Compound	Symmetry	Case	Method	Result
Lu4IrAuAg2	R-3m	[0001] axis strained by -3.6%, remaining dimensions unchanged	PBEsol	mean distance to the nearest neighbour 2.823 Å; shortest distance from Ag to its first shell of neighbours 2.840 Å; longest distance from Ag to its first shell of neighbours 3.421 Å
Al2CS	R3m	[11-20] axis strained by +2%, remaining dimensions unchanged	LDA	mean distance to the nearest neighbour 2.024 Å; shortest distance from C to its first shell of neighbours 1.894 Å; longest distance from C to its first shell of neighbours 2.025 Å
Co2SiGe	P4/mmm	[110] axis strained by +2%, remaining dimensions unchanged	PBEsol	mean distance to the nearest neighbour 2.465 Å; shortest distance from Co to its first shell of neighbours 2.465 Å; longest distance from Co to its first shell of neighbours 2.465 Å
Zn3PAs	Pmm2	on the lattice of Zn3PSb	PBEsol	mean distance to the nearest neighbour 2.520 Å; mean distance from the As site to its 6 nearest neighbours 2.608 Å
SnGeO4	-	nanosheet, +1.6% uniaxial strain along the shortest lattice vector, other dimensions fixed	PBEsol	mean distance to the nearest neighbour 1.967 Å; height between the outermost atoms 1.970 Å; shortest distance from Sn to its first shell of neighbours 2.076 Å; longest distance from Sn to its first shell of neighbours 2.083 Å
ScAlN2	P3m1	same cell size and shape as InAlN2	PBE	mean distance to the nearest neighbour 1.989 Å; mean distance from the Sc site to its 4 nearest neighbours 2.108 Å
ZrReS2Te2	P-6m2	same cell size and shape as MoReS2Te2	PBE+D3(BJ)	mean distance to the nearest neighbour 2.649 Å; mean distance from the Zr site to its 6 nearest neighbours 2.892 Å
Hf6BiSb	P-6m2	same cell size and shape as Sc6BiSb	PBE	mean distance to the nearest neighbour 3.148 Å; mean distance from the Hf site to its 12 nearest neighbours 3.192 Å